At the r²SCAN level, the Li_Zn defect in Al2ZnCu4Ti (P4/mmm, tetragonal) (sublattice concentration 1/4) shows a density of electronic states g(E) within roughly 0.4 eV on either side of the Fermi level of 0.366 states/eV per atom. At the GFN1-xTB (tight binding) level, the Mg_Ti defect in TiS2 (P-3m1, trigonal) (sublattice concentration 1/9) (remark: doubtful: it relaxed to a cell whose proportions differ from the given one's by over 8%) shows a density of electronic states g(E) within roughly 0.4 eV on either side of the Fermi level of 0.533 states/eV per atom. According to r²SCAN, CoIr9Ru2 (P4/mmm, tetragonal) has a density of electronic states g(E) within roughly 0.4 eV on either side of the Fermi level of 0.875 states/eV per atom and a spin polarization around the Fermi energy of -2.58 %. According to rSCAN, MoV2 (Fd-3m, cubic) has a density of electronic states g(E) within roughly 0.4 eV on either side of the Fermi level of 0.753 states/eV per atom. At the r²SCAN level, PtTi3Se6 (R-3, rhombohedral) (remark: doubtful: the average over energy may be far from the value at the Fermi level itself, and can even change the other way) shows a density of electronic states g(E) within roughly 0.4 eV on either side of the Fermi level of 0.506 states/eV per atom. According to HSEsol, the Ge_Sn defect in SnAl4Pt3La2 (P-4m2, tetragonal) (sublattice concentration 1/4) has a density of electronic states g(E) within roughly 0.4 eV on either side of the Fermi level of 0.477 states/eV per atom. According to GGA-PBEsol, ScNi4As2 (P42/mnm) has a density of electronic states g(E) within roughly 0.4 eV on either side of the Fermi level of 0.723 states/eV per atom. At the TM level, Ca2RhN2 (I4/mmm) shows a density of electronic states g(E) within roughly 0.4 eV on either side of the Fermi level of 0.661 states/eV per atom.